optB88-vdW+U run on tetragonal Ba2UMnS2O4 in I4/mmm (remark: doubtful: it includes the strain energy of another functional's geometry) finished: energy of mixing from Ba2UMnO6 and Ba2UMnS6 in the Fm-3m structure = 23.15 meV/atom
SOGGA run on tetragonal Ba2UMnS5O in I4mm (remark: doubtful: the cell and its end members may not have kept one structure) finished: energy of mixing from Ba2UMnO6 and Ba2UMnS6 in the Fm-3m structure = -7.967 meV/atom